First-principles data

Within PBE0-D3(BJ)//ωB97X-D3(BJ), the encounter complex of the gas-phase protolysis WO2Cl2 + HN(CH3)2 → WO2(N(CH3)2)Cl + HCl (multiplicity = 1) (remark: not checked against measurements) is found to have an enthalpy at 298 K relative to the separated reactants of -103.0 kJ/mol.

Within HSE06 on r2SCAN+rVV10 geometries, Mg-substituted polar orthorhombic Hf0.75Zr0.25O2 with Mg on 3.12% of cation sites and 1.56% of the O sites vacant to compensate it (0 GPa, one Hf23Zr8MgO63 quasirandom supercell, lowest of the unconstrained ferroelectric switching paths found, 32 formula units) (remark: not checked against measurements) is found to have a switching barrier of 62.9 meV per formula unit.

Within LDA, Janus monolayer Sn2SeTe of SnS type with Sn–Se in the top sublayer and Sn–Te in the bottom sublayer (after relaxation of an initially polar structure) (remark: not checked against measurements) is found to have a valence band maximum relative to the vacuum above of -4.169 eV and a conduction band minimum relative to the vacuum above of -3.710 eV.

Decohesion at a (001) layer of fluorine atoms substituting for silicon in MoSi2 [I4/mmm] (C11b structure, F sheet of 2.44 nm⁻² or 1 per 4 primitive surface cells, uncharged cell, fracture plane between atomic layers spaced 1.33 Å, Si outermost on each face) was studied in r2SCAN (remark: not checked against measurements), where its change in the relaxed work of separation per F atom (its segregation energy from the crystal to the new surface, negative if it embrittles) equals -3.23 eV, its relative change in the relaxed work of separation (from the pure crystal's) equals -25.6 % and its relaxed work of separation (both faces together) equals 3.67 J/m².

HCOOH adsorbed on a (110) molybdenum surface already carrying 2.3 acetylacetonate groups per square nanometer (1.75 nm² cell, acac: acetylacetonate) was studied in rev-vdW-DF2 (remark: this method missed its lab check on clean surfaces; the layer has a lower arrangement that the search missed), where its adsorption energy (negative if bound) equals -1.19 eV.

Within LDA, (Be, Zr)-codoped GaN in the rocksalt structure (4.17% and 4.17% of cation sites, respectively) (fully relaxed, single Ga44Be2Zr2N48 SQS) (remark: not checked against measurements) is found to have a lattice constant a of 4.203 Å.

Within PBEsol ΔSCF on HSE06 geometries, a Zn atom (bonded to 4 O at 1.84 to 2.14 Å; 3.5 Å from the defect's centre; 1.6 Å into the amorphous InGaZnO4 from the interface) at an O vacancy with added H (charge +1; 0.1 Å into the amorphous SiO2 from the interface) in a stack of model 2 of the amorphous SiO2/amorphous InGaZnO4 heterostructure (remark: atoms' shifts narrowly missed their lab check; one small model of the interface; includes a wider rearrangement of the stack) is found to have a core-level Zn 2p binding-energy shift (relative to the mean line inside the amorphous InGaZnO4 without the defect) of 0.77 eV, an initial-state part of the Zn 2p shift (relative to the mean line inside the amorphous InGaZnO4 without the defect) of 0.87 eV and a final-state (screening) part of the Zn 2p shift (relative to the mean line inside the amorphous InGaZnO4 without the defect) of -0.10 eV.

an Co atom inserted into amorphous As2Se3 (averaged over cells with only the lowest-energy site of each counted) was studied in r2SCAN+rVV10 on r2SCAN geometries (remark: not checked against measurements; a learned potential made the glass; the guest binds to a flaw of the glass in some cells; charge or spin leaves the guest in some cells; inside a band), where its transition level above valence band (+3/+2) equals -0.21 eV.

A Rh_Ga center in GaN (charge +1, spin 1/2, about C1 symmetry, nucleus: Ga with 4 N at 1.93 to 1.94 Å, 3.27 Å from the atom with the most spin) was studied in DD-PBE0 on HSE06 geometries, where its quadrupole coupling eQVzz/h of ⁶⁹Ga equals 8.32 MHz and its net spin on the atom (in its Voronoi cell) equals 0.011 electrons.

The Si_B–Vac_N pair in h-BN (at the measured lattice, charge -1, spin 1/2, about C2 symmetry, nucleus: B with 3 N at 1.45 to 1.48 Å, 3.58 Å from the atom with the most spin) was studied in DD-PBE0 on HSE06 geometries, where its isotropic ¹¹B hyperfine coupling a equals 0.99 MHz, its axial ¹¹B hyperfine coupling b (A∥ = a + 2b) equals 1.15 MHz, its quadrupole coupling eQVzz/h of ¹¹B equals 3.60 MHz and its net spin on the atom (in its Voronoi cell) equals 0.017 electrons.

Within HSE06, an O monovacancy close to the am-SiO2/beta-Ga2O3(-201) heterointerface (site in the amorphous SiO2 film, 3.1 Å off interface 2, CN = 2 (Si)) (remark: one site in one model; a metastable level; not converged with the cell's size; this method missed its lab check; includes rebonding) is found to have a mass-weighted displacement ΔQ between the charge states (+1/0) of 17.2 amu^½ Å.

Sn on Si's site next to interstitial Cu in α-quartz SiO2 [P3221] (charge 0, spin 1/2, about C1 symmetry, nucleus: O with 2 Si at 1.61 to 1.62 Å, 3.2 Å from the atom with the most spin) was studied in r2SCAN on HSE06 geometries (remark: this charge is never the stable one), where its quadrupole coupling eQVzz/h of ¹⁷O equals -5.37 MHz and its net spin on the atom (in its Voronoi cell) equals 0.056 electrons.

Within PW6B95-D3(BJ)//ωB97X-D3(BJ), the encounter complex of Rh(CH2CHCH2)(CO) and CH3OH en route to the oxidative-addition product RhH(CH2CHCH2)(CH3O)(CO) in the gas phase (multiplicity = 1) (remark: not checked against measurements) is found to have an enthalpy at 298 K relative to the separated reactants of -68.3 kJ/mol.

A Ga atom (with a share of the trapped electrons; neighbours O at 1.84, 1.91 and 2.02 Å; nearest metal Ga at 2.43 Å; 2.09 Å from the defect) at an O vacancy holding one H (charge -1; as H on metal; the missing O was bonded to 2 Ga and 1 Zn; nearest metals Ga at 1.4 Å, Ga at 2.1 Å, Zn at 2.6 Å, Ga at 2.9 Å and Ga at 3.1 Å) in amorphous indium gallium zinc oxide with an atomic ratio of In:Ga:Zn = 1:2:1 was studied in LAK on r2SCAN geometries (remark: such values missed their lab check; a learned potential made the glass; it may ionize in a larger cell; metals trap two of the electrons, and in HSE06 such forms are almost never as stable as charge +1; the sign means little, as η is near 1), where its quadrupole coupling C_Q of ⁷¹Ga equals -27.6 MHz and its field-gradient asymmetry η equals 0.84.

An Au_i center in InN was studied in DD-RSH-CAM + a hydrogenic model with r2SCAN's band mass (remark: an unsure finite-size correction; a lower state may be missing; spin-orbit coupling matters here, and is left out; less sure for a partly filled d or f shell; this method missed its lab check), where its transition level above valence band (+1/0) equals 0.68 eV and its transition level below conduction band (+1/0) equals 0.00 eV.

NbOI2-structured monolayer TiOF2 (after relaxation of an initially polar structure) was studied in HSE06 on r2SCAN+rVV10 geometries (remark: not checked against measurements; the polar form is unstable; another form is lower than the polar one), where its in-plane 2D polarization equals 235 pC/m and its effective charge of a metal atom over its polar displacement equals 9.1 e.

the reaction Al(C2H5)Cl2* → AlCl2* + C2H5* on Al-terminated D023-ZrAl3(110) was studied in harmonic transition-state theory on rev-vdW-DF2 (remark: this method missed its lab check on barriers; no saddle was found on the path), where its log10 of the forward rate constant in s⁻¹ (200 °C) equals 9.4, its log10 of the forward rate constant in s⁻¹ (300 °C) equals 10.1, its log10 of the forward rate constant in s⁻¹ (400 °C) equals 10.6, its log10 of the backward rate constant in s⁻¹ (300 °C, per site at unit coverages) equals 11.9 and its log10 of the reaction probability per collision from the gas (300 °C) equals 0.0.

Within rev-vdW-DF2 on r2SCAN+rVV10 geometries, the reaction Si-O + H2 → Si-H + H-O of one molecule with one Si-O bond in SiOₓ (amorphous, x = 1.5, cell formula Si44O66) (at one 1.65 Å bond picked for a low product, with the attacked Si bonded to 2 O and 2 Si, and the leaving O to 2 Si at an angle of 153° to the bond) (remark: the same calculation in r2SCAN+rVV10 missed its lab check on reaction energies; the glass is a bond-switching model) is found to have a reaction energy (from the free gas and the empty glass, negative if favourable) of 0.62 eV.

the reaction SiCl4* → SiCl3* + Cl* on Si-terminated Mo3Si(110) precovered with 5.9 Si per nm² (1.35 nm² cell) was studied in RPBE//rev-vdW-DF2 (remark: not checked against measurements), where its reaction energy (each species adsorbed separately) equals 0.51 eV.

Within r2SCAN+rVV10, Sb_1 on clean ZrN(100) (remark: the program warned about an electronic state) is found to have a distance to the nearest Zr atom (at the easiest hop's saddle) of 2.98 Å, a height above the clean surface's outermost atom (at the easiest hop's saddle) of 2.55 Å, a Bader charge (at the easiest hop's saddle) of -0.84 e and a magnitude of its Hirshfeld spin moment (at the easiest hop's saddle) of 0.77 μB.

the formation of the [Pb(C2O4)(OH)(H2O)2]⁻ anion by H⁺ release from aqueous [Pb(C2O4)(H2O)3] (ligand, in any protonation state: oxalate) was studied in ωB97M-V/SMD//B3LYP-D4 with 12 explicit outer waters (remark: this method missed its lab check; the method's mean absolute error on like measurements is 1.6 log units), where its pKa at 25 °C equals 8.0 and its standard Gibbs energy of reaction at 25 °C equals 45.9 kJ/mol.

Within HSE06//r2SCAN+rVV10, initially bare hexagonal La2O3(0001), after adsorbing 3.3 HF per nm² (1.20 nm² cell) (remark: a rebuilt layer, which a real surface needn't reach) is found to have a shift of the vacuum level from the unmodified surface (against the potential deep in the slab) of -1.33 eV.

A surface Hf atom (bonded to 6 O, and to O of the adsorbate; 1.6 Å below the adsorbate-free surface's top heavy atom) beside the adsorbed product of the step O-H* + O-Zr(OH)3* → (O)2Zr(OH)2* + H2O (earlier: ZrCl4 binds at O-H and loses Cl as HCl, then H2O replaces the grafted group's Cl with OH, releasing HCl (three times)) on hydroxylated monoclinic HfO2(-111) surface (2.3 terminal OH/nm², 2.3 bridging OH/nm²) (coverage 0.76 × 10¹⁴ cm⁻²) was studied in r2SCAN ΔSCF on r2SCAN+rVV10 geometries (remark: its lab check passed, but had no case like this; the product may have lower forms; less sure for a transition metal in a compound), where its core-level Hf 4f7/2 binding-energy shift (relative to the substrate's own line) equals 0.27 eV, its initial-state part of the Hf 4f7/2 shift (relative to the substrate's own line) equals 0.19 eV and its final-state (screening) part of the Hf 4f7/2 shift (relative to the substrate's own line) equals 0.08 eV.

Within rev-vdW-DF2, aluminum atom replacing tungsten next to a missing sulfur atom in a free-standing 2H-WS2 monolayer (remark: not checked against measurements) is found to have a binding energy (positive if they attract) (between neutral defects) of 1.19 eV.

Within r2SCAN, a Pt_Ge center in rutile GeO2 [P42/mnm] (global-minimum configuration found for each charge state) (remark: not checked against measurements) is found to have a relaxation volume (charge +1, Fermi level at the valence band top) of 4.9 Å³ and a relaxation volume (charge +1, Fermi level at the conduction band bottom) of 13.1 Å³.

Within rev-vdW-DF2, the transition state for diffusion of B into the Si/Ti-terminated C54-TiSi2(131) surface (axes a < b < c, 1.4 B atoms/nm², between its most stable site up to 2.15 Å deep and that 2.15 to 4.3 Å deep) (remark: the saddle leads to a state with a displaced host atom) is found to have a largest displacement of a host atom of 1.27 Å and a strain energy of the host lattice of 1.48 eV.

the aqueous cleavage of the Si-Si bond of SiH3-SiH3 (a cluster model of silicon) by HF2⁻ (2 further explicit waters, etchant at 1 mol/L, an alternative to the lowest path found, associative path) was studied in ωB97M-V/C-PCM//B3LYP-D4 (remark: this method missed its lab check), where its Gibbs energy barrier at 25 °C (largest rise from the reactants or any minimum reached first) equals 95.6 kJ/mol.

the Ga adatom on single-layer 1T-ZrS2 was studied in transition-state theory on PBEsol with r2SCAN+rVV10's prefactor (remark: the same calculation in r2SCAN+rVV10 missed its lab check on barriers), where its rate per path of hopping in the easiest direction (25 °C) equals 9.6e+08 s⁻¹, its rate per path of hopping in the easiest direction (100 °C) equals 4.3e+09 s⁻¹, its rate per path of hopping in the easiest direction (250 °C) equals 2.4e+10 s⁻¹ and its rate per path of hopping in the easiest direction (400 °C) equals 6.3e+10 s⁻¹.

Within HSE06 (relaxed in HSE06), a-Ga2O3 containing one excess H2O as molecular water or two hydroxyls (at a site beside a void where it rests at charge 0 as two hydroxyls, with O bonded to Ga at 1.89 Å, Ga at 2.10 Å, and O bonded to Ga at 1.87 Å, Ga at 1.90 Å) (remark: a learned potential made the glass; not checked against measurements, and a related check on crystals missed; one site in one model; includes a lasting rearrangement of the glass) is found to have an energy as two hydroxyls less that as the whole molecule of -0.65 eV.

Within transition-state theory on rev-vdW-DF2//r2SCAN+rVV10, the etch step (*Si)2(*SiF)SiF + HF(g) → (*Si)2SiF2 + *SiHF (HF breaking the Si-Si dimer bond; biaxially strained by +2%) on (2×1) Si(100) with one fluorine atom chemisorbed on each atom of the surface dimers (supercell cross-section 1.23 nm²) (remark: r2SCAN+rVV10 missed its lab check on barriers) is found to have a log10 of the rate constant of crossing the barrier in s⁻¹ (from the adsorbed state, 25 °C) of -10.9, a log10 of the rate constant of crossing the barrier in s⁻¹ (from the adsorbed state, 250 °C) of -0.9 and a log10 of the rate constant of crossing the barrier in s⁻¹ (from the adsorbed state, 600 °C) of 4.4.

Within HSE06, interstitial Cu in zinc-blende CdTe [F-43m] (remark: a lower state may be missing; this method missed its lab check) is found to have a highest stable charge of 1 e and a lowest stable charge of 0.00 e.

An H atom (neighbours Zn at 1.67 Å (which has 3 O), In at 2.22 Å (4 O); nearest O at 2.82 and 2.96 Å) at an O vacancy holding one H (charge 0; as H on metal; the missing O was bonded to 2 In and 1 Zn; nearest metals Zn at 2.0 Å, In at 2.1 Å, In at 2.6 Å, Zn at 2.8 Å and Zn at 3.0 Å) in a-InZnO (In:Zn = 1:5) was studied in r2SCAN (remark: not checked against measurements; a learned potential made the glass; it may ionize in a larger cell; this form is never the stable one in HSE06), where its isotropic ¹H hyperfine coupling equals 136 MHz, its principal ¹H hyperfine value (smallest in size) equals 130 MHz, its principal ¹H hyperfine value (middle in size) equals 132 MHz and its principal ¹H hyperfine value (largest in size) equals 144 MHz.